{"compound": "Sn2Si3C3", "space_group": "Pm", "system": "+0.5% biaxial strain parallel to (100)", "method": "r2SCAN meta-GGA", "density of states within about 0.2 eV of the Fermi energy [states/eV per atom]": 0.174, "strain energy Es [meV atom⁻¹]": 0.450, "half-trace of the in-plane stress tensor (compression negative) [GPa]": 0.941}
{"compound": "YSc2Rh3Ni6", "space_group": "C2/m", "method": "DFT (PBEsol)", "enthalpy of mixing ΔH_mix from the P4/mmm end members ScRhNi2 and YRhNi2 [meV atom⁻¹]": 6.934, "Poisson's ratio νH in the Hill approximation": 0.315, "aggregate compressional wave velocity VP [km s⁻¹]": 5.525, "transverse acoustic velocity vT in polycrystalline form [km s⁻¹]": 2.872, "Debye temperature from elastic constants [K]": 401.9}
{"compound": "CdZn3S3Te", "space_group": "Cm", "system": "+1.5% uniaxial strain parallel to [100]", "method": "PET-OMAD-S (machine-learned potential)", "remark": "without LO-TO splitting", "highest Γ-point phonon frequency [cm^-1]": 300}
{"compound": "BaLu2Se4", "space_group": "Fd-3m", "method": "MS0", "formation energy from the elements [eV/atom]": -1.93}
{"compound": "Cs2SeI4", "space_group": "I4/mmm", "system": "+2.4% (001) biaxial strain, out-of-plane dimension fixed", "method": "DD-RSH-CAM", "computed VBM–CBM gap [eV]": 3.73}
{"compound": "Hg2SnSiP4", "space_group": "I-4", "method": "r2SCAN meta-GGA", "lowest optical phonon frequency at Γ (imaginary shown as negative) [cm^-1]": 39.48, "basal-plane (⊥ c) lattice thermal conductivity at T = 300 K [W/m-K]": 2.584}
{"compound": "germanium(IV) fluoride", "space_group": "I-43m", "system": "pressure: 6 GPa", "method": "r²SCAN+D3(BJ)", "unit-cell edge length a [Å]": 4.954, "ρ_calc [g/cm^3]": 4.061, "average nearest-neighbor distance ⟨dNN⟩ [Å]": 1.686, "mean Ge-site bond distance (CN = 4) [Å]": 1.686, "measured": "GeF4 (phase not stated) at ambient pressure: density = 3.148 g/cm³ (78 K)"}
{"compound": "PbZn3Se2Te2", "space_group": "Cm", "method": "DFT (PBEsol)", "average volume per atom [A^3/atom]": 27.6}
{"compound": "spinel magnesium orthogermanate", "system": "uniaxially strained by +3.6% along [001], zero transverse strain", "method": "rigid-ion Morse (force field)", "strain energy Es [meV atom⁻¹]": 9.739, "uniaxial normal stress (compression negative) [GPa]": 7.876}
{"compound": "SrCa2LaNi", "space_group": "P4/mmm", "method": "r2SCAN meta-GGA", "unit-cell edge length a [Å]": 5.849, "c lattice constant [Å]": 5.329, "ρ_calc [g/cm^3]": 3.328, "average nearest-neighbor distance ⟨dNN⟩ [Å]": 3.027, "average distance from Sr to its 12 nearest neighbors [Å]": 4.016}
{"compound": "NaKCd2As2", "space_group": "P4mm", "method": "DFT (PBEsol)", "formation energy from the elements [eV/atom]": -0.36}
{"compound": "TaRuNiCu", "space_group": "Pmmm", "system": "-1.6% biaxial strain parallel to (001)", "method": "DFT (PBEsol)", "lowest optical phonon frequency at Γ (imaginary shown as negative) [cm^-1]": 143.5}
{"compound": "Mg3Zn2HgS6", "space_group": "P3m1", "method": "r2SCAN meta-GGA", "average volume per atom [A^3/atom]": 22.2}
{"compound": "W3N", "space_group": "P6322", "method": "r2SCAN meta-GGA", "average volume per atom [A^3/atom]": 13.2}
{"compound": "AuBiW2O8", "space_group": "I-4", "method": "WC", "formation energy from the elements [eV/atom]": -1.64}
{"compound": "BeMn3Se4", "space_group": "R3m", "system": "same cell size and shape as BeZn3Se4", "method": "DFT (PBEsol)", "net spin moment [μ_B/atom]": 1.72}